Task: estimate the HSE06 result for magnesium-site scandium in wolframite-type magnesium tungstate (1 of 4 replaced).
Answer: substitution energy -1.2 eV

Q: What does PBEsol give for a (11$\bar{2}$0) surface slab of Ca2 Cu1 Mg2 (approximately 8 Å thick, indexed in the unit cell of the ordered structure)?
A: The near-Fermi-level density of states (DOS, window half-width ≈ 0.2 eV) is 0.836 states/eV per atom.

Task: estimate the LDA result for aluminum-site iridium (4-fold site) in rhombohedral aluminum carbide (1 of 36 replaced) (remark: doubtful: it includes the strain energy of another functional's geometry).
Answer: substitution energy 4.0 eV

Q: What does PBEsol give for Br5 Fr2 Nb1 Se1 (I4mm, no. 107)?
A: The CBM effective mass is 1.33 m_0.

Task: estimate the SG4 result for Ti substituting for Sc (site 2 of 3) in Sc5PtAu4 (P4/mmm) (1 in 20) (remark: doubtful: it includes the strain energy of another functional's geometry).
Answer: substitution energy 1.0 eV

Q: What does MACE-MPA-0 (machine-learned potential) give for a neutral zirconium-on-copper antisite defect in Al3 Cu1 Si2 Zr3 (P31m, no. 157) (54 atoms per supercell, pure elements as reference)?
A: The E$_{form}$ is 2.3 eV.

Q: What does HSE06+D3 give for a sheet of BiSb5SeTe8 (Cm) (2 layers) (remark: doubtful)?
A: The ionisation energy is 5.0 eV.

Task: estimate the rev-vdW-DF2 result for a neutral niobium vacancy defect (site 4 of 4) in As1 Nb2 P1 (Cm, no. 8) (24 atoms per supercell, pure elements as reference) (remark: doubtful: it includes the strain energy of another functional's geometry).
Answer: E$_{form}$ 3.8 eV

Task: estimate the r2SCAN result for a neutral C vacancy in Y2FeZnC (P4/mmm) (30-atom cell) (remark: doubtful).
Answer: near-Fermi-level density of states (DOS, window half-width ≈ 0.4 eV) 0.552 states/eV per atom, spin polarization around the Fermi energy -8.92 %, M$_{tot}$ per cell 2.524 μB and largest local spin magnetic moment μ$_{spin}$ 2.102 μB

Task: estimate the PBEsol result for a (110)-oriented surface of Co1 Mn2 Zn1 (F$\bar{4}$3m, no. 216) (4.0 Å slab).
Answer: largest local spin magnetic moment μ$_{spin}$ 3.817 μB

Q: What does PET-OMAD-S (machine-learned potential) give for the (0001) surface of MoPd2 (R-3m) (6.7 Å film)?
A: The specific surface energy is 1.1 J m⁻².

Task: estimate the DD-RSH-CAM result for Cl2 Mn1 N2 (C2/m, no. 12) (remark: not the ground state).
Answer: theoretical largest gap near E$_{F}$ 8.189 eV, theoretical E$_{LUMO}$ − E$_{HOMO}$ 8.189 eV and largest local spin magnetic moment μ$_{spin}$ 4.715 μB

Task: estimate the PBEsol result for a (001)-oriented surface of Ni2 Pt1 (I4$_{1}$/amd, no. 141) (5.5 Å slab).
Answer: magnetic moment per atom 0.7 Bohr magnetons per atom

Task: estimate the PBEsol result for a (010)-oriented surface of Co2 Ni1 Pt6 (Fmmm, no. 69) (22.5 Å slab).
Answer: theoretical band gap 0.0 eV

Task: estimate the r2SCAN result for the (100) surface of Sc5GeTe4 (I4/m) (9.1 Å film).
Answer: theoretical band gap 0.0 eV

Q: What does r2SCAN give for a neutral gallium vacancy defect in Ga2 Rh2 Sr1 (I4/mmm, no. 139) (supercell of 25 atoms)?
A: The near-Fermi-level density of states (DOS, window half-width ≈ 0.4 eV) is 0.334 states/eV per atom.